crystal & case & functional & remark & bond dissociation energy at 0 K [eV] \\
\hline
Ca–Cl bond in gas-phase CaCl & - & B2GP-PLYP-D3(BJ)//ωB97X-D3(BJ) & not checked against measurements & 4.12 \\
cleavage of the MoH$_2$Cl$_2$–Cl bond in gas-phase MoH$_2$Cl$_3$ & - & CCSD(T)//ωB97X-D3(BJ) & not checked against measurements & 3.30 \\
the gas-phase dissociation SnCl2(PMe3) → SnCl2 + PMe3 & - & B2GP-PLYP-D3(BJ)//ωB97X-D3(BJ) & not checked against measurements & 1.20 \\
gas-phase dissociation InMe2(dmae) → InMe2 + dmae & dmae: 2-dimethylaminoethoxo & ωB97M-V//ωB97X-D3(BJ) & not checked against measurements & 4.08 \\
cleavage of the TiHCl–H bond in gas-phase TiH$_2$Cl & - & B2GP-PLYP-D3(BJ)//ωB97X-D3(BJ) & not checked against measurements & 2.44 \\
the gas-phase dissociation MoF4(NH2) → MoF3(NH2) + F & - & B2GP-PLYP-D3(BJ)//ωB97X-D3(BJ) & not checked against measurements & 4.65 \\
gas-phase dissociation GaMe3(SMe2) → GaMe2(SMe2) + CH3 & - & PBE0-D3(BJ)//ωB97X-D3(BJ) & not checked against measurements & 3.15 \\
gas-phase dissociation CuCl(PMe3) → CuCl + PMe3 & - & B2GP-PLYP-D3(BJ)//ωB97X-D3(BJ) & not checked against measurements & 2.45 \\
gas-phase dissociation FeCpH(CO) → FeCpH + CO & - & ωB97M-V//ωB97X-D3(BJ) & not checked against measurements & 0.70 \\
the gas-phase dissociation IrCp(CO)(NH3) → Ir(CO)(NH3) + Cp & - & B2GP-PLYP-D3(BJ)//ωB97X-D3(BJ) & not checked against measurements & 3.14 \\
gas-phase dissociation SiPhCl2 → SiPhCl + Cl & - & ωB97M-V//ωB97X-D3(BJ) & not checked against measurements & 3.14 \\
the gas-phase dissociation SiH3(NiPr2) → SiH2(NiPr2) + H & - & CCSD(T)//ωB97X-D3(BJ) & not checked against measurements & 3.78 \\
gas-phase dimer dissociation [AlF$_3$]2 → 2 AlF$_3$ & - & CCSD(T)//ωB97X-D3(BJ) & not checked against measurements & 2.13 \\
cleavage of the SnCl$_3$–OH bond in gas-phase SnCl$_3$(OH) & - & r²SCAN-D4//ωB97X-D3(BJ) & not checked against measurements & 3.43 \\
cleavage of the PI$_2$–I bond in gas-phase PI$_3$ & - & ωB97M-V//ωB97X-D3(BJ) & not checked against measurements & 1.81 \\
gas-phase dissociation SbMe2(SMe) → SbMe(SMe) + CH3 & - & r²SCAN-D4//ωB97X-D3(BJ) & not checked against measurements & 2.16 \\
gas-phase dissociation Al(OEt) → Al + OEt & - & r²SCAN-D4//ωB97X-D3(BJ) & not checked against measurements; a structure keeps a stray imaginary mode & 4.77 \\
Ba–Br bond in gas-phase BaBr & - & CCSD(T)//ωB97X-D3(BJ) & not checked against measurements & 3.92 \\
cleavage of the TiCl$_2$(NH$_2$)–NH$_2$ bond in gas-phase TiCl$_2$(NH$_2$)$_2$ & - & r²SCAN-D4//ωB97X-D3(BJ) & not checked against measurements & 3.51 \\
the gas-phase dissociation Co(SiH3)(CO) → Co(CO) + SiH3 & - & B2GP-PLYP-D3(BJ)//ωB97X-D3(BJ) & not checked against measurements & 2.91 \\
the gas-phase dissociation SiHEt2 → SiEt2 + H & - & CCSD(T)//ωB97X-D3(BJ) & not checked against measurements & 2.78 \\
gas-phase dissociation AlCl2(NHMe) → AlCl(NHMe) + Cl & - & r²SCAN-D4//ωB97X-D3(BJ) & not checked against measurements & 5.00 \\
the gas-phase dissociation SiCpMe2 → SiMe2 + Cp & - & B2GP-PLYP-D3(BJ)//ωB97X-D3(BJ) & not checked against measurements & 2.10 \\
unimolecular gas-phase decomposition of Ta(NH$_2$) to Ta + NH$_2$ & - & r²SCAN-D4//ωB97X-D3(BJ) & not checked against measurements; an atom's spin-orbit lowering may be too small & 4.12 \\
gas-phase dissociation Ru(EtCp)Me(CO)2 → Ru(EtCp)(CO)2 + CH3 & - & B2GP-PLYP-D3(BJ)//ωB97X-D3(BJ) & not checked against measurements & 2.41 \\
gas-phase dissociation n-C4F9 → 1-C4F8 + F & parent molecule: nonafluorobutyl radical & ωB97M-V//ωB97X-D3(BJ) & not checked against measurements & 2.43 \\
unimolecular gas-phase decomposition of Au(C$_2$H$_4$) to Au + C$_2$H$_4$ & - & PBE0-D3(BJ)//ωB97X-D3(BJ) & not checked against measurements & 0.56 \\
the gas-phase dissociation Zr(OH)3 → Zr(OH)2 + OH & - & r²SCAN-D4//ωB97X-D3(BJ) & not checked against measurements; a ground state's spin is unsure & 5.58 \\
gas-phase dissociation Mo(iPrCp)H2 → MoH2 + iPrCp & - & ωB97M-V//ωB97X-D3(BJ) & not checked against measurements & 3.51 \\
cleavage of the COF$_2$–F bond in gas-phase CF$_3$O & parent molecule: trifluoromethoxy radical & PBE0-D3(BJ)//ωB97X-D3(BJ) & not checked against measurements & 1.13 \\
cleavage of the OH–O bond in gas-phase HO$_2$ & parent molecule: hydroperoxyl radical & CCSD(T)//ωB97X-D3(BJ) & not checked against measurements & 2.71 \\
gas-phase dissociation Mo(NtBu)H2 → Mo(NtBu)H + H & - & r²SCAN-D4//ωB97X-D3(BJ) & not checked against measurements & 2.74 \\